GaB2N2Sb (Cm, no. 8) / PET-OMAD-S (machine-learned potential) (remark: without LO-TO splitting) / highest-frequency Γ mode without LO–TO splitting 1178 cm-1
Ba3ZrHf2O9 (Cmmm, no. 65) / LDA+U / average electron effective mass 0.45 m_e
GeSiO4 (Cmmm, no. 65), -3% biaxial strain in the (001) plane / GGA-PBEsol / static k value 11.1
cinnabar (HgS) (P3221), -2.25% biaxial strain in the (10-10) plane / r²SCAN+D3(BJ) / calculated Eg^dir 1.433 eV [observed: unstrained HgS (α (cinnabar, hexagonal), P3121): band gap 2.0 eV]
KLaSn2O6 (P4/mmm, no. 123), +2.4% biaxial strain in the (001) plane / HSE06 hybrid DFT / calculated band gap Eg 2.73 eV
ZrAs (F-43m, no. 216) / r2SCAN meta-GGA (remark: doubtful: it includes the strain energy of another functional's geometry) / formation energy from the elements -0.66 eV per atom
zinc-blende SiGe (F-43m) / MS2 (remark: doubtful: it includes the strain energy of another functional's geometry) / total energy with respect to the R-3m structure 19.43 meV atom⁻¹
HfO2 (Pca21, no. 29) / GW (G0W0@PBE) / calculated band gap Eg 6.02 eV [observed: HfO2 (phase not stated): band gap 6.0 eV (gate dielectric)]
Al2GaP2As (P3m1, no. 156) / GGA-PBE / calculated band gap Eg 1.20 eV
CoNiGeSi (P21, no. 4), +2% biaxial strain in the (001) plane / PET-OMat-S (machine-learned potential) / E_strain 6.518 meV atom⁻¹ / avg. in-plane stress (+ = tension) 4.262 GPa
SrCaSn2O6 (Fm-3m), at 5 GPa / optB86b-vdW / calculated band gap Eg 2.06 eV
Ga2AlP3 (Cmc21, no. 36), Cmc21 order with 33% unlike pairs / MACE-MPA-0 (machine-learned potential) / formation energy from the elements -0.49 eV per atom